Calculated properties

r2SCAN meta-GGA run on 2H-YCuO2 (P63/mmc) finished: heat of formation = -2.64 eV per atom
HSE06 hybrid DFT run on MoWAg2CuAl3 (P4mm), 1 + 1 superlattice finished: heat of formation = 0.22 eV per atom
HSEsol run on rutile GeO2 finished: strong optical absorption onset E_onset at 10 μm⁻¹ = 6.031 eV, optical reflectance for 589 nm light = 9.689 %, real refractive index (589 nm) = 1.904, extinction coefficient k at 589 nm = 0.000, real refractive index (193 nm) = 2.137, extinction coefficient k at 193 nm = 0.202; vs measured: refractive index = 2.05 (tetragonal, rutile)
r2SCAN meta-GGA run on Hf1 Nb2 Sc1 (Cmm2) finished: heat of formation = 0.12 eV per atom